Computed values

With r2SCANh, we obtain for Ag$_3$CuMg$_4$Sb$_4$ (P$\bar{4}$3m) an enthalpy of formation of -0.3 eV per atom.
With vdW-DF-cx, we obtain for Bi$_2$Te$_3$ (R$\bar{3}$m) an enthalpy of formation of -0.2 eV per atom. When Bi2Te3 (hexagonal, R-3m) is measured, the formation enthalpy is -78.7 kJ/mol, or -0.163 eV/atom (298 K).
With r2SCAN meta-GGA, we obtain for GaNi$_8$Co$_7$ (Cmmm) an enthalpy of formation of 0.0 eV per atom.
With r2SCAN meta-GGA, we obtain for NbSc$_2$C$_2$N (P$\bar{3}$m1) an enthalpy of formation of -1.2 eV per atom.
With r2SCAN meta-GGA, we obtain for PtBeO$_3$ (R$\bar{3}$c) an enthalpy of formation of -1.5 eV per atom.
With r2SCAN+rVV10, we obtain for Bi$_3$Pd$_2$ (I4/mmm) an enthalpy of formation of -0.2 eV per atom.
With HSE06 hybrid DFT, we obtain for Be2Ga4Sn2SiO14 (P1) an enthalpy of formation of -2.1 eV per atom.
With r2SCAN meta-GGA, we obtain for Nd2Ge2O7 (Fd-3m) an enthalpy of formation of -2.7 eV per atom.
With r2SCAN+rVV10, we obtain for Sb$_8$O$_8$BrCl$_3$F$_4$ (P1) an enthalpy of formation of -1.6 eV per atom.
With r2SCAN+rVV10, we obtain for Cd$_3$HgSe$_4$ (P$\bar{4}$m2) an enthalpy of formation of -0.6 eV per atom.
Calculations on SrPo$_3$ (I4/mmm) with r2SCAN meta-GGA yield an enthalpy of formation of -0.7 eV per atom.
Calculations on IrCuTe$_2$ (P$\bar{3}$m1) with GGA-PBEsol yield an enthalpy of formation of -0.1 eV per atom.